| crystal | symmetry | system | functional | remark | result |
|---|---|---|---|---|---|
| Gd2ZrO5 | Cmcm | (110) surface, ending in 2 O over O, from the bulk band edges | DFT-HSE06 | - | conduction band minimum below the vacuum level 1.1 eV |
| orthorhombic Ca2Al2Hf2O9 | Pbcn, No. 60 | Mg on the Al site (MgAl), under the most favorable growth conditions for the defect | r2SCAN with HSE06 band edges | - | midgap formation energy 0.42 eV |
| chalcopyrite BeSnP2 | - | native P interstitial (P(i)) | r2SCAN with HSE06 band edges | - | transition level (+/-) above Ev 1.20 eV; transition level (+/-) below Ec 0.44 eV |
| triclinic C15H13ClN2O2S | P-1, No. 2 | missing H atom (VH), Wyckoff position 2i (0.37, 0.48, 0.38) | r2SCAN+rVV10 with HSE06 band edges | further charges may be stable | number of unpaired electrons in the 0 charge state 1; number of unpaired electrons in the -1 charge state 0.00 |
| monoclinic Tl2HfSe3 | P21/m, No. 11 | interstitial H atom (H(i)), under the most favorable growth conditions for the defect | r2SCAN+rVV10 with HSE06 band edges | - | midgap formation energy 1.45 eV |
| CsBaB3O6 | P321 | B vacancy, site 6g at 0.2 0.58 0.71 | DFT-HSE06 | - | donor level (+/0) above Ev 2.28 eV; donor level (+/0) below Ec 3.38 eV; acceptor level (0/-) above Ev 2.38 eV; acceptor level (0/-) below Ec 3.29 eV; double acceptor level (-/2-) above Ev 3.50 eV; double acceptor level (-/2-) below Ec 2.16 eV |
| tetragonal CuMg2AlSe4 | I-42m, No. 121 | Si on the Al site (SiAl) | r2SCAN with HSE06 band edges | further charges may be stable | transition level (+/-) above Ev 2.20 eV; transition level (+/-) below Ec 0.52 eV |
| monoclinic AgZnGaTe3 | Cm, No. 8 | missing Zn atom (VZn), under the most favorable growth conditions for the defect | r2SCAN+rVV10 with HSE06 band edges | further charges may be stable | defect formation energy ΔHD,q (q = -1, EF = EV) 0.85 eV; defect formation energy ΔHD,q (q = -2, EF = EV) 1.15 eV |